First-principles data

We ran r2SCAN+D3(BJ) on CuZnGaO3 in P3m1 and found that its ρ_calc is 6.806 g/cm3, its mean nearest-neighbour distance is 2.032 angstrom, its a is 2.976 angstrom, its length of lattice vector c is 7.846 angstrom and its average of the 6 shortest interatomic distances from the Ga site is 2.016 angstrom.

When PuNi3 in Pm-3m is calculated with r2SCAN-L (remark: doubtful), the density of states N(E) averaged over approximately EF ± 0.2 eV is 1.648 states/eV per atom, the spin polarisation in the vicinity of the Fermi level is 92.92 % and the maximum atom-resolved spin moment is 4.353 Bohr magnetons.

When LaIrFeB2 in I-4m2 (on the lattice of ScIrFeB2) is calculated with DFT (r2SCAN), the computed energy band gap is 0.00 eV.

When Mg2Sc2Pd3Pt9 in Fmm2 is calculated with PET-OMAD-S (machine-learned potential) (remark: without LO-TO splitting), the top zone-centre optical mode is 284 cm-1.